[GGA-PBEsol] V2MgO4 in I41/amd, calcium-for-magnesium substitution, 1 out of 4 (remark: not the ground state): density of states within about 0.4 eV of the Fermi level = 0.607 states/eV per atom, spin polarisation near the Fermi level = 75.98 %, net spin moment of the cell = 15.39 μB, largest spin moment on one atom = 1.574 μB
[r²SCAN] Ca2RaAs2(11-20) in P-3m1, 7.3 Å slab: ionization energy = 3.60 eV
[r²SCAN+D3(BJ)-ATM] TiZrTe3(0 1 0) in P21/m, 5.7 Å slab: density of states within about 0.2 eV of the Fermi level = 0.447 states/eV per atom
[SevenNet-0 (machine-learned potential)] L12 Rh3Ta, lead-for-tantalum substitution, 1 out of 8: substitution energy = 2.45 eV
[GGA-PBEsol] Mn3Nb2Si in P63/mmc: volume = 13.0 Å³ per atom
[r²SCAN] Sn3Ge5Si4 in Cm, aluminum-for-germanium substitution (site 5 of 5), 1 out of 15 (remark: doubtful): substitution energy = 0.09 eV
[PET-OMat-S (machine-learned potential)] CuNi2Ru2 in I4/mmm: formation energy = 0.09 eV per atom
[HSE06] Al5CoIr4(1 1 0) in P4/mmm, 8.4 Å slab (remark: doubtful): largest spin moment on one atom = 1.492 μB
[MVS] La4AuAg2Ga in R-3m: density of states within about 0.2 eV of the Fermi level = 0.976 states/eV per atom
[HSE06+D3(BJ)] Hf2ZrTiSe8 in P1, Sb substituting for Se (site 4 of 8), 1 in 16: substitution energy = 2.79 eV
[r²SCAN] Al5AgNi4 in P4/mmm: lattice constant a = 2.881 Å, lattice constant c = 15.19 Å, density = 6.289 g/cm³, mean distance to the nearest neighbour = 2.506 Å, shortest distance between two atoms = 2.461 Å
[r²SCAN] GaIn4NAs4(1 0 0) in I-4, 9.1 Å slab: electron affinity = 4.02 eV
[GGA-PBEsol] AsS2, neutral sulfur vacancy (next to 1 S) in a sheet, calculated in a cell of 30 atoms: height between the outermost atoms = 2.937 Å, largest shift of a host atom = 1.028 Å
[GGA-PBEsol] SnZrScC in P63mc: elastic constant C33 = 220.6 GPa, elastic constant C44 = 75.43 GPa, Poisson's ratio (Hill average) = 0.220, longitudinal speed of sound in a polycrystal = 6.021 km/s, transverse speed of sound in a polycrystal = 3.609 km/s, elastic Debye temperature = 456.6 K
[MS-PBEl] Zr3Rh2PdAl2In in Amm2: formation energy = -0.85 eV per atom
[HSE06] ZrHfSbAs in P-3m1: density of states within about 0.4 eV of the Fermi level = 0.232 states/eV per atom
[r²SCAN] IrRu(11-20) in P-6m2, 4.1 Å slab: density of states within about 0.2 eV of the Fermi level = 1.638 states/eV per atom
[r²SCAN+SOC] Ag2AlTeSe4 in P1, Ge substituting for Al, 1 in 4 (remark: doubtful: it includes the strain energy of another functional's geometry): substitution energy = 1.24 eV
[MS0] InNi8Sc3 in P3m1: density of states within about 0.4 eV of the Fermi level = 0.815 states/eV per atom
[GGA-PBEsol] InZn12 in C2/m, neutral indium-on-zinc antisite (site 3 of 3), 26-atom supercell, In-rich conditions: formation energy = 0.32 eV
[r²SCAN] Zn4Pd2Ba3 in C2/m: lattice constant a = 12.17 Å, lattice constant b = 4.478 Å, lattice constant c = 9.114 Å, density = 6.021 g/cm³, mean distance to the nearest neighbour = 2.865 Å, β of the conventional cell = 100.2 °
[GGA-PBEsol] Al3Cu2 in P-3m1, scandium-for-copper substitution, 1 out of 18: substitution energy = 1.80 eV
[MACE-MPA-0 (machine-learned potential)] TaRuNiPt in Pmmm: volume = 14.4 Å³ per atom
[r²SCAN] Al5InP6 in C222, neutral phosphorus vacancy (next to 4 Al), relative to the pure elements, supercell of 24 atoms: formation energy = 4.63 eV